DFT results

HfZrO4 (space group Pc), W on Hf's site next to a vacancy of Hf, polar orthorhombic phase, Hf and Zr in alternate (001) planes, charge -3, spin 1/2, about C1 symmetry, nucleus: Zr with 7 O at 2.04 to 2.27 Å, 3.49 Å from the atom with the most spin; r2SCAN on HSE06 geometries (remark: not checked against measurements); quadrupole interaction constant eQV_zz/h for zirconium-91 22.5 MHz
m-zirconium oxide, Si at the Zr position next to F at the O position (Si(Zr)–F(O)), charge 0, spin 1/2, on the O site with 4 Zr at a mean 2.21 Å, about C1 symmetry, nucleus: Zr with 7 O at 2.05 to 2.28 Å, 3.43 Å from the atom with the most spin; PBEsol on HSE06 geometries (remark: this charge is never the stable one); quadrupole interaction constant eQV_zz/h for zirconium-91 -18.0 MHz; net spin within the atom's Voronoi cell 0.014 electrons